## orthorhombic barium orthosilicate [Pnma, No. 62], point defect Pb_Ba (20-fold site), 1 in 8
PBE+D3(BJ) results
calculated width of the largest electronic gap close to EF: 4.038 eV
calculated electronic gap between occupied and empty levels: 4.038 eV

## Sn3Si2 [R-3m], neutral Sn vacancy (site 3 of 3), 30-atom cell
GGA-PBEsol results
mean outward NN displacement Δr around the defect: -0.566 Å
greatest distance moved by any host atom: 0.635 Å

## Ge2MgSc [No. 38], Na incorporated on the Sc sublattice, with 14.3% sodium
SCAN results
density of states within about 0.4 eV of the Fermi energy: 0.415 states/eV per atom

## orthorhombic IrSbS [Pmn21, No. 31]
DFT-LDA results
polycrystalline transverse sound velocity: 2.869 km/s
ΘD (elastic): 357.7 K